The reaction Sn-O-H* + Zr(NMe2)4 → Sn-O-Zr(NMe2)3* + HNMe2 (next cycle's ligand exchange; following O-H* + SnCl4 → O-SnCl3* + HCl and then O-SnCl3* + H2O → O-SnCl2(OH)* + HCl and then O-SnCl2(OH)* + H2O → O-SnCl(OH)2* + HCl and then O-SnCl(OH)2* + H2O → O-Sn(OH)3* + HCl; the grafted Sn is bonded to one O and one OH of the surface) on (101) face of α-cristobalite (SiO2) bearing 4.9 single silanols (≡Si–OH) per square nanometre (1.63 nm² supercell) was studied in r2SCAN+rVV10 (remark: not checked against measurements; the starting surface has a lower form), where its E(pre-reaction complex) − E(surface) − E(gas-phase reactant) equals -2.68 eV, its E(separated products) − E(separated reactants) equals -1.98 eV, its energy of reaction with all products still adsorbed, relative to the isolated reactants equals -3.21 eV and its energy change on desorption of the product molecule (adsorbed → gas) equals 1.24 eV.
Within RPBE//r2SCAN+rVV10, the reaction N-SiH(NMe2)2* + NH2 → N-SiH(NMe2)(NMeCH2)* + NH3 (hydrogen abstraction by a radical; following N-H* + SiH(NMe2)3 → N-SiH(NMe2)2* + HNMe2; the grafted Si is bonded to one NH of the surface) on β-Si3N4(0001) with respective NH2 and NH surface densities of 6.0 and 6.0 nm⁻² (1.50 nm² supercell) (remark: not checked against measurements; no other adsorption site was searched) is found to have an E(pre-reaction complex) − E(surface) − E(gas-phase reactant) of -0.06 eV.